Simulation summary

Ca$_{2}$B$_{6}$O$_{11}$ (dicalcium hexaborate) (P2$_{1}$/c), (010)-oriented surface; r²SCAN; γ$_{surf}$ 0.90 J m-2
YMgCo$_{2}$Ni$_{2}$ (Imm2), (211)-oriented surface; r²SCAN; γ$_{surf}$ 1.73 J m-2